crystal & space group & theory & formation energy from the elements [eV atom⁻¹] \\
\hline
rhombohedral Lu6TeS12 & R-3 & DFT-r2SCAN & -1.75 \\